PET-OMat-S (machine-learned potential) run on La8W2Te4SeS (space group C2/m, no. 12) finished: bulk modulus B0 = 52 GPa
SevenNet-0 (machine-learned potential) run on In3Ga2P3Sb2 (space group Imm2) finished: bulk modulus B0 = 47 GPa
HSE run on AsNO (space group Cc, no. 9) finished: bulk modulus B0 = 44 GPa
SevenNet-l3i5 (machine-learned potential) run on Pb2HgSSe2 (space group Cmc21, no. 36) finished: bulk modulus B0 = 20 GPa
PET-MAD-S 1.6+D3(BJ) (machine-learned potential) run on C14H12F4Br2N2 (space group P21/c, no. 14) finished: bulk modulus B0 = 9 GPa
PET-OMat-S+D3(BJ) (machine-learned potential) run on Hf4ZrS6Se4 (space group P3m1, no. 156) finished: bulk modulus B0 = 41 GPa
r²SCAN run on NbIr2Al5 (space group I4/mmm, no. 139) finished: bulk modulus B0 = 169 GPa
rVV10 run on LuTaS4 (space group P2/m), on the lattice of ScTaS4 finished: bulk modulus B0 = 48 GPa
MACE-MPA-0 (machine-learned potential) run on NbAg2 (space group P6/mmm), on the lattice of NbCu2 finished: bulk modulus B0 = 407 GPa
MACE-MPA-0+D3(BJ) (machine-learned potential) run on RbLiTeBr4Cl2 (space group C2, no. 5) finished: bulk modulus B0 = 13 GPa
MACE-MPA-0 (machine-learned potential) run on Ti4CdAg (space group Pmmn) finished: bulk modulus B0 = 101 GPa
GGA-PBEsol run on MgSn2ZnTe4 (space group P2/m, no. 10) finished: bulk modulus B0 = 51 GPa
GGA-PBEsol run on MgLaAu2Zn2 (space group C2/m, no. 12) (remark: doubtful: it relaxed to a cell whose proportions differ from the given one's by over 8%) finished: bulk modulus B0 = 86 GPa
SevenNet-0 (machine-learned potential) run on Ba6CdBiSb (space group P-6, no. 174) finished: bulk modulus B0 = 20 GPa
MACE-MPA-0 (machine-learned potential) run on YNi7Al4 (space group Pm, no. 6) finished: bulk modulus B0 = 119 GPa
PET-OMat-S (machine-learned potential) run on YZn2AlGa (space group P2221) finished: bulk modulus B0 = 77 GPa
MACE-MPA-0 (machine-learned potential) run on CsNiF3 (space group Pm-3m, no. 221) (remark: not the ground state) finished: bulk modulus B0 = 52 GPa
GGA-PBEsol run on C15 HfW2 (space group Fd-3m) finished: bulk modulus B0 = 237 GPa
MACE-MPA-0 (machine-learned potential) run on AgZnNbO4 (space group C2, no. 5), C2 ordering finished: bulk modulus B0 = 79 GPa
GGA-PBEsol run on IrPb (space group P63/mmc, no. 194) finished: bulk modulus B0 = 148 GPa
rev-vdW-DF2 run on In2TeS4 (space group C2/m) finished: bulk modulus B0 = 20 GPa
GGA-PBEsol run on CsRbBr2I4 (space group R-3m, no. 166) finished: bulk modulus B0 = 9 GPa
PET-MAD-S 1.6 (machine-learned potential) run on Na2AuGaF6 (space group C2/m, no. 12) finished: bulk modulus B0 = 39 GPa
PET-OMat-S (machine-learned potential) run on SrZrSeO6 (space group P312, no. 149) finished: bulk modulus B0 = 90 GPa